DFT results

According to r²SCAN, In4Al2B2Sb5As3 (space group Imm2) has a mean atomic volume of 27 Å³ per atom.
At the TASK level, a (001)-oriented surface of HfTaSi (space group I4/mmm) (21.7 Å thick film) shows a near-Fermi-level density of states (DOS, window half-width ≈ 0.2 eV) of 0.432 states/eV per atom.